First-principles data

Formula	Symmetry	System	Method	Remark	Result
CdMgZn2Se4	P-42m	+0.8% biaxial strain in the (110) plane	DFT (PBEsol)	-	hole effective mass (harmonic mean over directions) 0.253 m_0
CdMnTi2O6	R3, rhombohedral	-	DFT (r2SCAN)	doubtful	hole effective mass (harmonic mean over directions) 4.118 m_0
HfTi2SiO8	Pm	+3% uniaxial strain along [010]	DFT (r2SCAN)	-	hole effective mass (harmonic mean over directions) 1.740 m_0; elastic strain energy 10.27 meV/atom; uniaxial stress (tension positive) 10.69 GPa
GaAl2BN4	P1	-	mBJ	doubtful: the cells may differ in a second way, such as a distortion that only some of them made, so their differences needn't come from the stated change	hole effective mass (harmonic mean over directions) 2.286 m_0
LiBiZr2O6	P4/mmm, tetragonal	-	optB88-vdW	doubtful	hole effective mass (harmonic mean over directions) 1.730 m_0
rutile-type NiF2	-	-	PBE+U	doubtful	hole effective mass (harmonic mean over directions) 2.298 m_0
cubic PbHfO3	-	-	revTPSS	doubtful	hole effective mass (harmonic mean over directions) 0.462 m_0
BiLuO3	P3m1, trigonal	-	PBE+D3(BJ)	-	hole effective mass (harmonic mean over directions) 0.543 m_0
ordered Mo0.75W0.25S2	Pmm2, orthorhombic	-1.6% equibiaxial strain in (010)	PBE+D3(BJ)	-	hole effective mass (harmonic mean over directions) 0.782 m_0; elastic strain energy 8.595 meV/atom; avg. in-plane stress (+ = tension) -4.892 GPa
YAl7N8	P3m1, trigonal	-	MS2	-	hole effective mass (harmonic mean over directions) 1.126 m_0
ordered ZrS1.5Se0.5	P3m1, trigonal	-	PBE+D3(BJ)	-	hole effective mass (harmonic mean over directions) 0.304 m_0
ilmenite-type ZnSnO3	R-3, rhombohedral	-	DFT (PBEsol)	-	hole effective mass (harmonic mean over directions) 2.678 m_0
ordered Ge0.125Si0.875	R3m, rhombohedral	-2% equibiaxial strain in (0001)	DFT (LDA)	doubtful: the gap is so narrow that the bands may be inverted	hole effective mass (harmonic mean over directions) 0.208 m_0
ordered W0.5Mo0.5Se1.75Te0.25	P3m1, trigonal	+1% equibiaxial strain in (0001)	GFN1-xTB (tight binding)	-	hole effective mass (harmonic mean over directions) 0.663 m_0; elastic strain energy 2.041 meV/atom; avg. in-plane stress (+ = tension) 1.657 GPa
GaAl2N3	Immm	+1.6% uniaxial strain along [100]	PBEsol+D3(BJ)	-	hole effective mass (harmonic mean over directions) 0.719 m_0
ScGe2NbO8	I-4, tetragonal	ε = +2% along [001], all other strain components zero	DFT (PBEsol)	doubtful	hole effective mass (harmonic mean over directions) 1.496 m_0
ordered Mo0.5W0.5SSe	P-6m2, hexagonal	-	PBE+D3(BJ)	-	hole effective mass (harmonic mean over directions) 0.755 m_0
Ga5AlP6	Cm, monoclinic	-	DFT (PBEsol)	-	hole effective mass (harmonic mean over directions) 0.221 m_0
TiWO5	Pmc21, orthorhombic	-	DFT (PBE)	doubtful	hole effective mass (harmonic mean over directions) 3.903 m_0
ordered In0.75Ga0.25Se0.75S0.25	-	sheet, biaxially strained in plane by -1.2%	DFT (r2SCAN)	-	hole effective mass (harmonic mean over directions) 0.309 m_0
SiGeN2O	Cc	-	DFT (r2SCAN)	doubtful	hole effective mass (harmonic mean over directions) 5.138 m_0
InGa2Al3N6	Cm, monoclinic	-	DFT (PBE)	doubtful	hole effective mass (harmonic mean over directions) 0.692 m_0
CuInHfTiO6	R3, rhombohedral	-	DFT (PBE)	doubtful	hole effective mass (harmonic mean over directions) 3.917 m_0
In2AlN3	I-4m2, tetragonal	-	DFT (PBE)	-	hole effective mass (harmonic mean over directions) 0.165 m_0; VRH shear modulus G 67.73 GPa; VRH-averaged elastic modulus E 175.5 GPa; second-order elastic constant C11 257.4 GPa; second-order elastic constant C12 54.27 GPa
Bi2VSbO8	I-4, tetragonal	fixed Bi2VAsO8 cell	DFT (PBEsol)	-	hole effective mass (harmonic mean over directions) 1.120 m_0
B1 KF	-	-1% uniaxial strain parallel to [001]	PBE+D3(BJ)	doubtful	hole effective mass (harmonic mean over directions) 2.787 m_0
ordered Ge0.5Si2.5N4	I-4, tetragonal	-	PBE+D3	doubtful	hole effective mass (harmonic mean over directions) 1.335 m_0
ScSi2NbO8	I-4m2, tetragonal	+3.6% equibiaxial strain in (001)	DFT (PBE)	-	hole effective mass (harmonic mean over directions) 2.253 m_0; elastic strain energy 25.79 meV/atom; avg. in-plane stress (+ = tension) 10.03 GPa
cubic perovskite CsCdF3	-	+2% equibiaxial strain in (001)	DFT (PBEsol)	doubtful	hole effective mass (harmonic mean over directions) 0.962 m_0
Na2LuAgI6	Fm-3m, cubic	-	DFT (PBEsol)	-	hole effective mass (harmonic mean over directions) 0.448 m_0
Li3BiO4	Pmn21, orthorhombic	-	TPSS	-	hole effective mass (harmonic mean over directions) 1.107 m_0
ordered Zr0.5Ti0.5O2	P-4m2, tetragonal	10 GPa	DFT (PBE)	doubtful	hole effective mass (harmonic mean over directions) 1.356 m_0